Formula & System & Theory & Remark & Result \\
\hline
freestanding (100)-oriented antipolar Pbca ZrO$_{2}$ thin film with a thickness of 6 cation layers & +3% biaxially strained bare slab, indexed to a 10.1 × 5.3 × 5.1 Å cell & HSE06 on r2SCAN+rVV10 geometries & this method missed its lab check; it may have no barrier to the lower form; only metastable; the k-mesh can miss a band edge & ionisation energy (from the bulk band edge, mean of both faces) 8.69 eV \\
substrate-free HfO$_{2}$ film 5 cation layers thick, cut parallel to the (-111) plane of the monoclinic P21/c crystal & under +1.5% biaxial strain, clean surfaces & r2SCAN+rVV10 & not checked against measurements; the k-mesh can miss a band edge & ionisation energy (mean of both faces) 6.78 eV; electron affinity (mean of both faces) 2.52 eV; calculated band gap (counting any surface states) 4.26 eV \\
free-standing (001) slab of tetragonal (P42/nmc) Hf$_{0.5}$Zr$_{0.5}$O$_{2}$ with 6 cation layers & bare slab with cations ordered in alternating Hf and Zr planes, Miller indices for a 3.6 × 3.6 × 5.2 Å cell & one-shot HSE06 on r2SCAN+rVV10 orbitals and geometries & not checked against measurements; the k-mesh can miss a band edge & ionisation energy (mean of both faces) 8.39 eV; electron affinity (mean of both faces) 3.07 eV; calculated band gap (counting any surface states) 5.31 eV \\